Compound	Space group	System	Functional	Remark	Result
Ge6SSe2Te3	C2/m, no. 12	under 6 GPa	PBEsol	-	V/N 21.2 Å³/atom
Sr2HfSnO6	P4/mbm, no. 127	-	PBE	-	V/N 13.8 Å³/atom
Hf4Ti3N7	C2/m	-	SCAN	-	electronic density of states near the Fermi level (within about 0.4 eV) 0.366 states/eV per atom
GaIn4N5	R3m	-	PET-OMat-S (machine-learned potential)	-	incompressibility 124 GPa
PdNi	P4/nmm, no. 129	-	PBE	-	average Fermi velocity 2.660 10⁵ m/s; spin polarisation of the electronic states near the Fermi level -64.15 %; maximum local spin moment 0.757 μB; free-carrier plasma energy averaged over all directions 5.722 eV; ħω_p,ab 5.958 eV; free-carrier plasma energy in the c direction 5.216 eV
C	-	sheet, +2.4% uniaxial strain in its plane, at right angles to a shortest lattice vector	LCBOP (force field)	without LO-TO splitting	highest Γ-point phonon frequency 1484 cm-1
Co2NiSi6	Cmmm, no. 65	-	PBE	-	V/N 12.9 Å³/atom
VReS4	-	sheet, -1% biaxial strain in its plane	PBEsol	-	conduction-band effective mass 0.63 mₑ
Ta2NbW2C5	R-3m	at 5 GPa	RPBE	-	calculated Eg 0.00 eV
Pb4SSe2Te	R3m, no. 160	-	GFN1-xTB (tight binding)	-	V/N 26.3 Å³/atom
CrNbS2Se2	P2/m, no. 10	uniaxially strained by -2.4% along [010]	vdW-DF2	-	net magnetization 0.42 μ_B/atom
Mn3Sn	P63/mmc	-1% biaxial strain in the (0001) plane	PBEsol	-	a 5.314 Å; c 4.272 Å; calculated density 9.014 g/cm^3; average nearest-neighbor distance 2.480 Å; shortest bond length from Mn to its first coordination sphere 2.420 Å; d_max from Mn to its first coordination shell 2.893 Å